{"compound": "isolated slab with 6 metal-atom layers built from bulk P42/nmc Hf0.5Zr0.5O2 in the (110) orientation", "system": "3.6 x 3.6 x 5.2 Å reference cell for hkl, interleaved Hf and Zr planes, top and bottom surfaces each with 2 HF adsorbed per 26 Å² cell", "method": "r²SCAN+rVV10", "remark": "not checked against measurements; it may have no barrier to the lower form; only metastable", "mean nearest-neighbor cation–anion distance in cation layer 1 from the surface (two-face average) [angstrom]": 2.173, "mean nearest-neighbor cation–anion distance in cation layer 2 from the surface (two-face average) [angstrom]": 2.131, "mean nearest-neighbor cation–anion distance in cation layer 3 from the surface (two-face average) [angstrom]": 2.153}
{"compound": "EtNH2 adsorbed on a free monolayer of MoS2", "system": "intact molecule, surface coverage 0.72 nm^-2", "method": "RPBE-D3//r²SCAN+rVV10", "remark": "not checked against measurements", "binding energy to the surface (negative if bound) [eV]": -0.33}